- zinc blende Al0.67Sc0.33N with Mg on 12.5% of the cation sites and compensating vacancies on 4.17% of the N sites, stress-free, one quasi-random Al26Sc16Mg6N46 cell: r²SCAN+rVV10 effective coordination number of nitrogen 3.7, mean bond length at N sites 1.957 Å
- zinc- and germanium-codoped wurtzite AlN, with 25% and 25% of cation sites occupied, respectively, fully relaxed, single Al24Zn12Ge12N48 SQS: r²SCAN+rVV10 effective coordination number of nitrogen 3.8, mean bond length at N sites 1.903 Å
- B1-phase Ga0.75Sc0.25N with In occupying 2.08% of cation sites, fully relaxed, single Ga35Sc12InN48 SQS: r²SCAN+rVV10 effective coordination number of nitrogen 5.9, mean bond length at N sites 2.143 Å
- magnesium- and zirconium-codoped wurtzite GaN, with 8.33% and 8.33% of cation sites occupied, respectively, fully relaxed, single Ga40Mg4Zr4N48 SQS: r²SCAN+rVV10 effective coordination number of nitrogen 3.9, mean bond length at N sites 1.966 Å
- strontium- and germanium-codoped wurtzite AlN, with 8.33% and 8.33% of cation sites occupied, respectively, fully relaxed, single Al40Sr4Ge4N48 SQS: r²SCAN+rVV10 effective coordination number of nitrogen 3.7, mean bond length at N sites 1.901 Å
- GaN with dual cation substitution by Zn (6.25%) and Mo (2.08%) in the layered-hexagonal (h-BN-type) phase, layers held planar, fully relaxed, single Ga44Zn3MoN48 SQS: r²SCAN+rVV10 effective coordination number of nitrogen 3.5, mean bond length at N sites 1.939 Å
- Al0.75Sc0.25N:B (8.33 cat%), layered hexagonal structure with the layers fixed flat, ε_xx = ε_yy = -2% referred to the wurtzite phase's (0001) plane, one SQS realization, Al32Sc12B4N48: r²SCAN+rVV10 effective coordination number of nitrogen 2.9, mean bond length at N sites 1.776 Å
- beryllium- and titanium-codoped wurtzite AlN, with 12.5% and 12.5% of cation sites occupied, respectively, fully relaxed, single Al36Be6Ti6N48 SQS: r²SCAN+rVV10 effective coordination number of nitrogen 4.0, mean bond length at N sites 1.882 Å
- beryllium- and silicon-codoped wurtzite AlN, with 4.17% and 4.17% of cation sites occupied, respectively, fully relaxed, single Al44Be2Si2N48 SQS: r²SCAN+rVV10 effective coordination number of nitrogen 4.0, mean bond length at N sites 1.876 Å
- Al0.67Sc0.33N:Ga (8.33 cat%), layered hexagonal structure with the layers fixed flat, ε_xx = ε_yy = +3% referred to the wurtzite phase's (0001) plane, one SQS realization, Al28Sc16Ga4N48: r²SCAN+rVV10 effective coordination number of nitrogen 4.2, mean bond length at N sites 1.982 Å
- nonpolar Pbcn phase of HfO2 with 3.12% cation-site Nb and 1.56% anion-site N substitution, fully relaxed, single Hf31NbO63N SQS: r²SCAN+rVV10 effective coordination number of nitrogen 2.3, mean bond length at N sites 1.965 Å
- magnesium- and molybdenum-codoped wurtzite AlN, with 37.5% and 12.5% of cation sites occupied, respectively, fully relaxed, single Al24Mg18Mo6N48 SQS: r²SCAN+rVV10 (remark: an electronic state is unsure) effective coordination number of nitrogen 3.6, mean bond length at N sites 1.929 Å
- Al0.83Sc0.17N:La (8.33 cat%), layered hexagonal structure with the layers fixed flat, fully relaxed, single Al36Sc8La4N48 SQS: r²SCAN+rVV10 effective coordination number of nitrogen 4.2, mean bond length at N sites 1.996 Å
- cation-deficient wurtzite Al0.75Sc0.25N with 6.25% of cation sites vacant to compensate Hf on 18.8% of cation sites, fully relaxed, single Al24Sc12Hf9N48 SQS: r²SCAN+rVV10 effective coordination number of nitrogen 3.7, mean bond length at N sites 1.988 Å
- AlN with dual cation substitution by Li (4.17%) and V (4.17%) in the layered-hexagonal (h-BN-type) phase, layers held planar, fully relaxed, single Al44Li2V2N48 SQS: r²SCAN+rVV10 effective coordination number of nitrogen 4.6, mean bond length at N sites 1.941 Å
- zinc- and zirconium-codoped wurtzite GaN, with 16.7% and 16.7% of cation sites occupied, respectively, film orientation (0001), +2% biaxial strain, Ga32Zn8Zr8N48 simulation cell, one quasi-random structure: r²SCAN+rVV10 effective coordination number of nitrogen 3.9, mean bond length at N sites 1.999 Å